Calculated properties

Task: estimate the rev-vdW-DF2 result for the surface reaction CH3NH(ads) → CH3N(ads) + H(ads) on the Mo/N-terminated (001) plane of β-Mo2N (remark: this method missed its lab check).
Answer: barrier height from the adsorbed reactant to the transition state 1.13 eV